formula  symmetry  method  shear modulus [GPa]  elastic modulus [GPa]
tetragonal MgGeTeO6  P42nm  DFT (r2SCAN)  118  296